First-principles data

| Compound | Symmetry | System | Theory | Calculated minimum direct band gap [eV] |
|---|---|---|---|---|
| C16H8F6O6S2 | P-1 | at 3 GPa | HSE06+D3 | 2.483 |
| C8H12O4 | P-1 | - | r2SCAN+D3(BJ)-ATM | 3.740 |
| ScSnF5 | Immm | - | EV93 | 4.132 |
| CuBGe4N4 | P-43m | - | CAM-B3LYP | 4.544 |